Calculations on Hf$_{6}$NbN$_{7}$ (R$\bar{3}$) with DFT (r2SCAN) yield an ω$_{log}$ (r2SCAN) of 18.6 meV, a clean-limit London penetration depth (r2SCAN) of 47 nm, a ξ$_{0}$ (clean limit, r2SCAN) of 24 nm, a spread of SC gap Δ(k) over the FS, r2SCAN of 34 % and a r2SCAN product λ⟨ω²⟩ of EPC constant and mean square phonon frequency of 1204 meV².